Simulation summary

We ran r2SCAN on HSE06 geometries on Ti on Hf's site in HfO2 in Pca21 (charge +2, spin 1, about C1 symmetry, nucleus: Ti with 7 O at 1.91 to 2.25 Å, part of the defect, 2.25 Å from the atom with the most spin) (remark: transition-metal guests' couplings missed their lab check; a lower, rearranged state exists; much of the isotropic part may be the PAW potential's error; the electron may be partly the host's own; the orbital term is left out, and may be large; in a test radical the isotropic part was over 25% off the all-electron value) and found that its isotropic ⁴⁷Ti hyperfine coupling a is 4.77 MHz.
When a complex of a Sn dopant on an In site and a missing In atom in CuAu-I ordered InGaAs2 (atomically ordered alloy, global-minimum geometry for each charge state q) is calculated with DD-r2SCAN (remark: not checked against measurements), the lowest principal value of the elastic dipole (positive if it expands the crystal) (charge -2, Fermi level at the valence band top) is -12.6 eV, the middle principal value of the elastic dipole (positive if it expands the crystal) (charge -2, Fermi level at the valence band top) is -12.4 eV and the highest principal value of the elastic dipole (positive if it expands the crystal) (charge -2, Fermi level at the valence band top) is -5.9 eV.
We ran HISS + transition-state theory with a kT/h prefactor on an O vacancy near the interface of orthorhombic Hf0.5Zr0.5O2(100) on amorphous SiO2 (3.0 Å into the orthorhombic Hf0.5Zr0.5O2 from interface 1, total charge +2, reaction: H in the O vacancy + H on a nearby anion → the vacancy + H2) (remark: one path at one site in one model; not checked against measurements) and found that its log10 of the zero-point-corrected reverse rate per second (at 125 °C) is 8.3 and its log10 of the zero-point-corrected reverse rate per second (at 400 °C) is 10.4.
When a surface Ta atom (bonded to 5 N, and to O of the adsorbate; 0.5 Å below the adsorbate-free surface's top heavy atom) beside reacted SOCl2 (split into OS (on Ta) and 2 × Cl (on Ta)) on clean, distorted cubic TaN(100) surface (0.65 nm⁻² coverage) is calculated with RPBE ΔSCF on r2SCAN+rVV10 geometries (remark: its lab check passed, but had no case like this; the thin slab distorts; the surface is metastable, as it has a lower form; the slab is probably too thin, so it may be 0.4 eV off; other products may be lower), the core-level Ta 4f7/2 binding-energy shift (relative to the substrate's own line) is 0.02 eV.
When gaseous InH2I (name: dihydridoiodoindium) is calculated with binary-encounter-Bethe (BEB) theory on G0W0 levels//ωB97X-D3(BJ) (remark: not checked against measurements), the electron-impact ionization rate coefficient (Maxwellian electrons, kT = 2 eV) is 5.8e-16 m³/s, the electron-impact ionization rate coefficient (Maxwellian electrons, kT = 3 eV) is 4.1e-15 m³/s, the electron-impact ionization rate coefficient (Maxwellian electrons, kT = 5 eV) is 2.2e-14 m³/s and the electron-impact ionization rate coefficient (Maxwellian electrons, kT = 10 eV) is 9.6e-14 m³/s.
We ran RPBE//rev-vdW-DF2 on NH2 on Mo(321) with preadsorbed ethylbenzene (1.2 molecules/nm²) (1.67 nm² cell, PhEt: ethylbenzene) (remark: the same calculation in rev-vdW-DF2 missed its lab check on clean surfaces) and found that its formation energy (against NH3(g) and H2(g)) is -1.28 eV.
We ran LAK on r2SCAN geometries on an O atom (bonded to 1 In and 1 Ga at 1.77 to 2.01 Å) in amorphous ternary oxide containing indium and gallium in a mole ratio of 1 to 2 (quenched, defect-free, sample ID 4) (remark: such values missed their lab check; a learned potential made the glass) and found that its quadrupole coupling C_Q of ¹⁷O is -5.77 MHz.
We ran optB88-vdW//rev-vdW-DF2 on SiH2I2 adsorbed on Si-terminated TaSi2(10-12) precovered with 7.9 CH3 per nm² (1.53 nm² cell) (remark: the same calculation in rev-vdW-DF2 missed its lab check on clean surfaces; the surface itself rearranges; an adsorbed state may be short-lived; it may split as it lands; the layer has a lower arrangement that the search missed; it binds differently on the clean surface) and found that its change in adsorption energy from the clean surface (positive if weaker) is 0.60 eV.
When an H atom (neighbours Zn at 1.63 Å (which has 3 O), Zn at 1.70 Å (3 O); nearest O at 2.79 and 2.89 Å) at an O vacancy holding one H (charge 0; as H on metal; the missing O was bonded to 4 Zn; nearest metals Zn at 1.8 Å, Zn at 2.2 Å, Zn at 2.8 Å, Zn at 2.9 Å and In at 3.4 Å) in amorphous In-Ga-Zn-O (In:Ga:Zn = 1:3:6) is calculated with HSE06 on r2SCAN geometries (remark: a learned potential made the glass; it may ionize in a larger cell; this form is never the stable one in HSE06), the net s spin on the atom (in its PAW sphere) is 0.003 electrons.
When an O atom (bonded to 2 In, 1 Ga and 1 Zn; 2.60 Å from the defect) at an O vacancy holding two H (charge +2; as one H on metal and a hydroxyl; the missing O was bonded to 2 Ga and 1 Zn; nearest metals Ga at 1.7 Å, Zn at 2.1 Å, Ga at 2.9 Å, Ga at 3.1 Å and Zn at 3.3 Å) in amorphous In-Ga-Zn-O (In:Ga:Zn = 1:2:1) is calculated with r2SCAN (remark: not checked against measurements; a learned potential made the glass; includes a lasting rearrangement of the glass; without the cell's charged background, about 0.2 eV higher per unit of positive charge; with the core hole its sign may differ), the initial-state O 1s binding-energy shift (relative to its element's mean in the defect-free film) is -0.39 eV and the initial-state O 1s binding-energy shift (relative to the same atom without the defect) is -0.33 eV.
We ran HSE06 on Cu replacing Ga near the interface of an amorphous Al2O3 layer on amorphous InGa3Zn2O8 (0.4 Å into the amorphous InGa3Zn2O8 from interface 1, at a site bonded to 4 O, Fermi level at the VBM of amorphous InGa3Zn2O8, against fcc Cu and α-Ga) (remark: one site in one model; includes a wider rearrangement of the stack; a hybrid's energy for a metal is a doubtful reference; not checked against measurements) and found that its formation energy (charge +1) is 3.84 eV.
When Ag on Hf's site in HfZrO4 in Pc (net spin 1 μB at charge 0 and 0 μB at charge -1) is calculated with HSE06, the transition level above valence band (0/-1) is 1.16 eV and the transition level below conduction band (0/-1) is 4.46 eV.
When an O vacancy near the interface of Al2O3 on 4H-SiC(0001) (0.5 Å into the amorphous Al2O3 from interface 2, the C face, (000-1), of 4H-SiC against Al2O3, total charge +1, reaction: H in the O vacancy → the vacancy + H on a nearby anion) is calculated with HISS (remark: one path at one site in one model; the products have a lower arrangement; not checked against measurements), the reverse barrier is 0.66 eV.
We ran B2GP-PLYP-D3(BJ)//ωB97X-D3(BJ) on the gas-phase ion-pair formation e⁻ + VCpF → VCp⁺ + F⁻ + e⁻ (remark: not checked against measurements) and found that its thermochemical threshold energy at 0 K is 8.90 eV.
When an interstitial Ar atom in alpha-quartz GeO2 in P3121 is calculated with HSE06 (remark: the carriers may be the host's own; a lower state may be missing; the guest may have taken a host atom's site; this method missed its lab check), the highest stable charge is 2 e.
When a C atom (bonded to 3 H and O) of intact adsorbed MeOH on C-type (bixbyite) In2O3(111) without adsorbates (0.56 nm⁻² coverage) is calculated with r2SCAN on r2SCAN+rVV10 geometries, the Bader charge of C (ground state) is 0.48 e, the Bader charge of C (with the core hole, counting its charge) is -0.59 e and the adsorbate's gain of Bader electrons with the core hole (which overstates the charge transfer) is 0.14.